AlBSb2 (#160), +2.25% biaxial strain in the (10-10) plane, other dimensions held | r²SCAN | mean distance to the nearest neighbour: 2.441 Å | shortest distance from Sb to its first shell of neighbours: 2.312 Å | longest distance from Sb to its first shell of neighbours: 2.744 Å
intermetallic Sr2AuZn (#11), +1.5% biaxial strain in the (001) plane, other dimensions held | r²SCAN | mean distance to the nearest neighbour: 2.996 Å | shortest distance from Zn to its first shell of neighbours: 2.700 Å | longest distance from Zn to its first shell of neighbours: 2.700 Å
V5S2Se4Te4 (P3m1), on the lattice of Sn5S2Se4Te4 | rev-vdW-DF2 | mean distance to the nearest neighbour: 2.609 Å | mean distance from the V site to its 6 nearest neighbours: 2.643 Å
HfTiS3Se (Cm), on the lattice of HfZrS3Se | r²SCAN+D3(BJ) | mean distance to the nearest neighbour: 2.505 Å | mean distance from the Ti site to its 6 nearest neighbours: 2.500 Å
intermetallic Sr2Pt3AuGa4 (#115), on the lattice of Sr2Pt3AuSn4 | r²SCAN | mean distance to the nearest neighbour: 2.842 Å | mean distance from the Ga site to its first shell of neighbours: 2.686 Å
CsCuAs (cesium copper arsenide) (#12), -0.5% biaxial strain in the (100) plane | r²SCAN (remark: doubtful: the k-mesh, or the interpolation on it, may be too coarse) | mean distance to the nearest neighbour: 2.721 Å | shortest distance from Cu to its first shell of neighbours: 2.313 Å | longest distance from Cu to its first shell of neighbours: 2.510 Å
Li14P2N6O3 (#147), +2.4% biaxial strain in the (0001) plane, other dimensions held | r²SCAN | mean distance to the nearest neighbour: 1.877 Å | shortest distance from O to its first shell of neighbours: 1.755 Å | longest distance from O to its first shell of neighbours: 2.031 Å
Al5P2As2Sb (#5), on the lattice of Ga5P2As2Sb | r²SCAN | mean distance to the nearest neighbour: 2.413 Å | mean distance from the Al site to its 4 nearest neighbours: 2.458 Å
Y2Si2O7 (#11), +4.5% shear strain between [001] and [010] | r²SCAN | mean distance to the nearest neighbour: 1.726 Å | shortest distance from O to its first shell of neighbours: 1.607 Å | longest distance from O to its first shell of neighbours: 1.679 Å
CClN (#59), on the lattice of CBrN | HSE06+D3 | mean distance to the nearest neighbour: 1.307 Å | mean distance from the Cl site to its first shell of neighbours: 1.607 Å
intermetallic BaNiGa2 (#63), +1.12% shear strain between [001] and [010] | r²SCAN | mean distance to the nearest neighbour: 2.640 Å | shortest distance from Ni to its first shell of neighbours: 2.452 Å | longest distance from Ni to its first shell of neighbours: 2.487 Å
Cr8InGa (P4/m), +3% shear strain between [110] and [001] | PBEsol | mean distance to the nearest neighbour: 2.417 Å | shortest distance from In to its first shell of neighbours: 2.648 Å | longest distance from In to its first shell of neighbours: 2.931 Å
intermetallic Pt4NiCu5 (#123), +2% biaxial strain in the (001) plane, other dimensions held | r²SCAN | mean distance to the nearest neighbour: 2.607 Å | shortest distance from Cu to its first shell of neighbours: 2.481 Å | longest distance from Cu to its first shell of neighbours: 2.985 Å
Ga5N3O3 (Pmm2), on the lattice of Al5N3O3 | r²SCAN | mean distance to the nearest neighbour: 1.842 Å | mean distance from the Ga site to its 4 nearest neighbours: 1.876 Å
intermetallic Hf5In11 (#99), on the lattice of Ti5In11 | r²SCAN | mean distance to the nearest neighbour: 2.996 Å | mean distance from the Hf site to its 12 nearest neighbours: 3.068 Å
Mn3Cu3Se8 (R-3m), spins 120° order | PBEsol | mean distance to the nearest neighbour: 2.374 Å